Computed values

We ran PET-OMAD-S (machine-learned potential) on B2Al4Sb5As (P3m1) and found that its enthalpy of formation is 0.14 eV per atom.
When At2Cd (I-42d, No. 122) is calculated with PBEsol, the enthalpy of formation is -0.58 eV per atom.
Experimentally, HfB2 (P6/mmm) has a formation enthalpy of -80 kcal/mol, or -1.16 eV/atom (298 K). We ran MACE-MPA-0 (machine-learned potential) on AlB2-type HfB2 (P6/mmm) and found that its enthalpy of formation is -1.03 eV per atom.
When AgPt2Ti (I4/mmm, No. 139) is calculated with r2SCAN, the enthalpy of formation is -0.66 eV per atom.
When Cs2Li2OIBr (I4mm) is calculated with PBEsol, the enthalpy of formation is -1.45 eV per atom.
We ran PBEsol on ordered ZnS0.5Te0.5 (P-4m2, No. 115) and found that its enthalpy of formation is -0.55 eV per atom.
When Ga2Mg3O6 (R3m, No. 160) is calculated with r2SCAN, the enthalpy of formation is -2.48 eV per atom.
When ordered Cs3TeSe0.5S0.5 (P3, No. 143) is calculated with optB86b-vdW (remark: doubtful: it includes the strain energy of another functional's geometry), the enthalpy of formation is -1.11 eV per atom.
We ran HSE06 on NiPtSi4 (R-3m, No. 166) (remark: doubtful: it includes the strain energy of another functional's geometry) and found that its enthalpy of formation is -0.39 eV per atom.
We ran optB86b-vdW on MgPt2SrZr (I-4m2, No. 119) and found that its enthalpy of formation is -0.81 eV per atom.
When FSiSr (R-3m, No. 166) is calculated with LDA, the enthalpy of formation is -2.26 eV per atom.
We ran r2SCAN on ordered Sn0.5Si0.5O2 (Cmmm, No. 65) and found that its enthalpy of formation is -2.27 eV per atom.
We ran SCAN on AgCl6IrK2 (P-3m1, No. 164) (remark: doubtful: it includes the strain energy of another functional's geometry) and found that its enthalpy of formation is -1.28 eV per atom.
When IrN2Pb2Rh (Pmmm, No. 47) is calculated with r²SCAN+SOC, the enthalpy of formation is 0.49 eV per atom.
We ran TPSS on Ca2La4Hf2ON (I4/mmm) (remark: doubtful: it includes the strain energy of another functional's geometry) and found that its enthalpy of formation is -0.56 eV per atom.
We ran SevenNet-l3i5 (machine-learned potential) on Cu3TaS4 (copper tantalum sulfide) (P-43m, No. 215) and found that its enthalpy of formation is -0.52 eV per atom.